Computed values

Formula & System & Theory & Remark & Result \\
\hline
low-density a-InGaZnO$_4$ model with ρ = 5.24 g·cm⁻³ & O atom (bonded to 1 In, 1 Ga and 1 Zn; 3.07 Å from the defect) at an O vacancy holding one H (charge -1; as H on metal; the missing O was bonded to 2 In and 2 Zn; nearest metals In at 1.5 Å, In at 2.1 Å, Zn at 2.5 Å, Zn at 2.6 Å and Ga at 3.9 Å) & r²SCAN & not checked against measurements; a learned potential made the glass; metals trap two of the electrons, and in HSE06 such forms are almost never as stable as charge +1; without the cell's charged background, about 0.2 eV higher per unit of positive charge; with the core hole its sign may differ & initial-state O 1s binding-energy shift (relative to its element's mean in the defect-free film) 0.35 eV; initial-state O 1s binding-energy shift (relative to the same atom without the defect) -0.28 eV \\
gaseous ZrCl4 & name: zirconium tetrachloride & B2GP-PLYP-D3(BJ)//ωB97X-D3(BJ) & - & vertical ionization energy 11.80 eV \\
(111) surface of silicon with one H atop every top-layer Si atom & etch step (*Si)3SiF + HF(g) + HF(g) → (*Si)2SiF2 + *SiH + HF(g) (HF breaking the Si-Si back bond, with a second HF as the proton's relay), 1.15 nm² cell & RPBE//r²SCAN+rVV10 & r2SCAN+rVV10 missed its lab check on barriers & activation barrier (from the adsorbed state) 2.09 eV; transition-state energy (relative to the separated reactants) 1.84 eV; reverse barrier (from the adsorbed products) 1.94 eV \\
cleavage of the Si–Si bond in the Si cluster model Si(SiH$_3$)$_2$F-SiH$_3$ by aqueous OH⁻ & 3 further explicit waters, etchant at 1 mol/L, associative path & ωB97M-V/C-PCM//B3LYP-D4 & this method missed its lab check & Gibbs energy of the reactant complex relative to the separated reactants (25 °C) 15.7 kJ/mol; Gibbs energy of the first intermediate relative to the separated reactants (adduct, 25 °C) -20.2 kJ/mol; Gibbs energy of the second intermediate relative to the separated reactants (with the bond broken and a new group on the center, 25 °C) 0.1 kJ/mol; Gibbs energy of the third transition state relative to the separated reactants (H transfer, 25 °C) -0.8 kJ/mol; Gibbs energy of the product complex relative to the separated reactants (25 °C) -107.8 kJ/mol \\